Computed values

GaInPSb (space group I212121) was studied in DFT-PBEsol, where its lowest zone-center optical phonon frequency (negative if imaginary) equals 54.24 cm^-1.